When Al₄O₈Ti (#12) is calculated with HSE06 hybrid DFT, the theoretical energy band gap is 4.17 eV.